First-principles data

According to r2SCAN+rVV10, monoclinic Ca2ScZrBi4 in #10 has an enthalpy of formation of -0.8 eV per atom.
At the r2SCAN meta-GGA level, tetragonal Sr3LaCd4 in #123 shows an enthalpy of formation of -0.4 eV per atom.
At the r2SCAN meta-GGA level, monoclinic La2NiPt6Ge in #12 shows an enthalpy of formation of -0.8 eV per atom.
At the r2SCAN meta-GGA level, rhombohedral Mg6PdPt in #166 shows an enthalpy of formation of -0.4 eV per atom.
According to r2SCAN meta-GGA, Ba2Ni4Ga3Si in P-4m2 has an enthalpy of formation of -0.3 eV per atom.
According to r2SCAN meta-GGA, monoclinic V8AlGe2 in #12 has an enthalpy of formation of -0.3 eV per atom.
At the r2SCAN meta-GGA level, LiVO2(IO3)2 in P21/c shows an enthalpy of formation of -1.2 eV per atom.
According to r2SCAN meta-GGA, MgZr2Pd3 in P4/mmm has an enthalpy of formation of -0.6 eV per atom.
At the r2SCAN meta-GGA level, rhombohedral Mn2Co4GaSi in #166 shows an enthalpy of formation of -0.4 eV per atom.
At the r2SCAN+rVV10 level, rhombohedral NaLaIn2Br6 in #146 shows an enthalpy of formation of -1.5 eV per atom.
At the r2SCAN+rVV10 level, orthorhombic CsCoPuSe3 in #63 shows an enthalpy of formation of -1.3 eV per atom.
According to r2SCAN meta-GGA, orthorhombic YRhAl3 in #62 has an enthalpy of formation of -0.8 eV per atom.
At the r2SCAN meta-GGA level, La2Cu2Ga3 in C2/m shows an enthalpy of formation of -0.5 eV per atom.
At the r2SCAN meta-GGA level, tetragonal YFe2Al9 in #141 shows an enthalpy of formation of -0.3 eV per atom.
According to r2SCAN meta-GGA, triclinic MnGa2Se3S in #1 has an enthalpy of formation of -0.8 eV per atom.
At the r2SCAN+rVV10 level, monoclinic NaBaNbS4 in #14 shows an enthalpy of formation of -1.6 eV per atom.
According to r2SCAN meta-GGA, tetragonal ordered Zr0.5Ti0.5N in #123 has an enthalpy of formation of -1.9 eV per atom.
At the r2SCAN+rVV10 level, monoclinic La4GeSbS2 in #10 shows an enthalpy of formation of -1.8 eV per atom.
According to r2SCAN meta-GGA, orthorhombic YCu2Al4 in #62 has an enthalpy of formation of -0.4 eV per atom.
At the r2SCAN meta-GGA level, tetragonal HfTi2AlN in #123 shows an enthalpy of formation of -1.0 eV per atom.
At the r2SCAN+rVV10 level, monoclinic C12H19Cl3O2 in #4 shows an enthalpy of formation of -0.3 eV per atom.
According to r2SCAN meta-GGA, orthorhombic RbInO in #63 has an enthalpy of formation of -1.2 eV per atom.
At the r2SCAN meta-GGA level, tetragonal Mg3CrPt12 in #123 shows an enthalpy of formation of -0.6 eV per atom.
At the r2SCAN meta-GGA level, orthorhombic Zr8Co3Au in #21 shows an enthalpy of formation of -0.2 eV per atom.